## α-alumina (R-3c, #167), Nb_Al, defect charge of +2
PBEsol results
shortest Nb–O distance around Nb (×3): 1.89 angstrom
force constant k of the Nb–O stretch (3 nearest O atoms): 17.9 eV/Å²
4th to 6th shortest Nb–O interatomic distance: 2.05 angstrom
k_stretch(Nb–O) for the 4th–6th nearest O: 5.8 eV/Å²